crystal; method; remark; 200 °C forward rate constant, log10(k/s⁻¹); 300 °C forward rate constant, log10(k/s⁻¹); 400 °C forward rate constant, log10(k/s⁻¹); 300 °C reverse rate constant per site at unit coverages, log10(k/s⁻¹)
AlCl2* dissociation to AlCl* + Cl* at the (111) surface of molybdenum; harmonic transition-state theory on optB88-vdW//rev-vdW-DF2; the same calculation in rev-vdW-DF2 missed its lab check on barriers; 11.2; 11.4; 11.6; 8.7
surface step RuH(PF3)2(ads) → RuH(PF3)(ads) + PF3(ads) on CsCl-structured RuSi(110) with mixed Ru/Si termination; harmonic transition-state theory on RPBE//rev-vdW-DF2; -; 0.4; 2.6; 4.1; 3.2